Calculated properties

DFT-r2SCAN run on RhPtZn₂ (#225) finished: shear modulus μ = 79.5 GPa, tensile modulus = 211 GPa, Poisson ratio (ν) = 0.32, density = 13.1 g/cm³, K = 200 GPa, universal anisotropy index A^U = 0.73
r²SCAN+U run on double perovskite La₂NiRuO₆ finished: shear modulus μ = 53.1 GPa, tensile modulus = 144 GPa, Poisson ratio (ν) = 0.36, density = 7.19 g/cm³, K = 164 GPa, universal anisotropy index A^U = 0.49
DFT-r2SCAN run on MgRhPdZn (F-43m) finished: shear modulus μ = 67.3 GPa, tensile modulus = 175 GPa, Poisson ratio (ν) = 0.30, density = 8.74 g/cm³, K = 147 GPa, universal anisotropy index A^U = 0.45
DFT-r2SCAN run on Sc₅Si₂Te (#140) finished: shear modulus μ = 48.8 GPa, tensile modulus = 122 GPa, Poisson ratio (ν) = 0.25, density = 4.10 g/cm³, K = 82.5 GPa, universal anisotropy index A^U = 0.37
DFT-r2SCAN run on Ba₂Rh₂Sn₂N (#12) finished: shear modulus μ = 21.6 GPa, tensile modulus = 56.8 GPa, Poisson ratio (ν) = 0.32, density = 6.77 g/cm³, K = 48.9 GPa, universal anisotropy index A^U = 0.62
r²SCAN+rVV10 run on C₈H₈CuN₂O₆ (#14) finished: shear modulus μ = 10.6 GPa, tensile modulus = 25.8 GPa, Poisson ratio (ν) = 0.21, density = 1.99 g/cm³, K = 14.4 GPa, universal anisotropy index A^U = 2.1
DFT-r2SCAN run on Sc₂MnPd (#123) finished: shear modulus μ = 36.9 GPa, tensile modulus = 96.5 GPa, Poisson ratio (ν) = 0.31, density = 5.66 g/cm³, K = 84.4 GPa, universal anisotropy index A^U = 0.22
DFT-r2SCAN run on Fe₄CoGe₂ (#166) finished: shear modulus μ = 63.9 GPa, tensile modulus = 167 GPa, Poisson ratio (ν) = 0.30, density = 8.36 g/cm³, K = 140 GPa, universal anisotropy index A^U = 0.49
DFT-r2SCAN run on Ca₂PtCu₃Ge₄ (#115) finished: shear modulus μ = 28.6 GPa, tensile modulus = 77.7 GPa, Poisson ratio (ν) = 0.36, density = 7.11 g/cm³, K = 90.2 GPa, universal anisotropy index A^U = 0.21
r²SCAN+U run on KMo₅O₁₃ (#4) finished: shear modulus μ = 54.8 GPa, tensile modulus = 142 GPa, Poisson ratio (ν) = 0.30, density = 4.79 g/cm³, K = 116 GPa, universal anisotropy index A^U = 0.91
r²SCAN+rVV10 run on ordered Ba₀.₅Ca₀.₅S (#166) finished: shear modulus μ = 32.1 GPa, tensile modulus = 80.3 GPa, Poisson ratio (ν) = 0.25, density = 3.65 g/cm³, K = 53.2 GPa, universal anisotropy index A^U = 0.59
DFT-r2SCAN run on Pt₅Si (#12) finished: shear modulus μ = 50.6 GPa, tensile modulus = 140 GPa, Poisson ratio (ν) = 0.38, density = 18.3 g/cm³, K = 182 GPa, universal anisotropy index A^U = 1.9